Computed values

Within PBEsol ΔSCF on r2SCAN geometries, the Cu-Lu pair (Cuᵢ–Lu(Hf)) in monoclinic hafnium(IV) oxide (P2₁/c, no. 14) (charge +2, atom: Lu with 7 O at 2.14 to 2.31 Å, part of the defect) (remark: such values missed their lab check, which had only other elements) is found to have a Lu 4d core-level binding energy shift relative to substitutional Lu on the Hf site in charge state -1 of 0.79 eV.
Al(CH₃)₃_ad on the mixed Al–Rh termination of RhAl(110) already covered by Rh adatoms at an areal density of 15.8 nm⁻² (simulation cell of 1.01 nm² in the surface plane) was studied in rev-vdW-DF2 (remark: a bond is so stretched that an adsorbate may be little more than its pieces; an adsorbed state may be short-lived; it may split as it lands), where its minimum adsorbate–surface Al–Rh distance equals 2.44 Å, its minimum adsorbate–surface C–Rh distance equals 2.09 Å and its longest Al–C bond in the adsorbed species equals 2.46 Å.
a SnS-type PbSnSSe monolayer with Sn and Se on top and Pb and S on the bottom (relaxed from a polar initial structure) was studied in HSE06 on r2SCAN+rVV10 geometries (remark: not checked against measurements), where its calculated energy band gap equals 1.58 eV.
The band of the O-H stretch of OH bonded to three Ti (one mode per cell) at the reacting site before the step O-H* + SiMe3(NMe2) → O-SiMe3* + HNMe2 on TiN(111) with a full layer of O where the next N would be and H on 1/3 of those O (lateral cell size 0.9 nm²) was studied in rev-vdW-DF2 (remark: such values missed their lab check in r2SCAN+rVV10; an idealized termination), where its harmonic frequency equals 3646 cm^-1.